Computed values

Q: What does GGA-PBEsol give for the neutral point defect Vac$_\text{In}$ (4-fold site) in cubic Co$_{3}$In$_{7}$ (Im$\bar{3}$m) (supercell of 40 atoms, under indium-rich conditions)?
A: The defect formation enthalpy ΔH$_{f}$ is 2.3 eV.

Task: estimate the r2SCAN+SOC result for the neutral point defect Ta$_\text{Nb}$ (site 2 of 5) in tetragonal TaNb$_{14}$Sn (P4/mmm) (pure-element reservoirs, 32-atom supercell) (remark: doubtful: it includes the strain energy of another functional's geometry).
Answer: defect formation enthalpy ΔH$_{f}$ 0.1 eV